gaseous WCl5(OtBu)⁻, doublet, anion of: (tert-butoxo)pentachlorotungsten by ωB97X-D3(BJ) => highest Cl Hirshfeld spin population 0.06, Hirshfeld spin population on the tert-butoxide ligand -0.02